Simulation summary

## In-doped a-Ti0.50Si0.50/Si contact (wide-cell sample 9, dopant on Si site 8 in plane 4, with 4 Si neighbors)
r2SCAN (VASP, relaxed) results
segregation energy from the bulk: -0.658 eV
shift of the electron barrier: 0.329 eV
volume added by the dopant: 8.48 Å³